Calculated properties

| Crystal | Symmetry | Theory | Enthalpy of formation [eV/atom] |
|---|---|---|---|
| Pb₈O₇S | Pm | r2SCAN+rVV10 | -1.14 |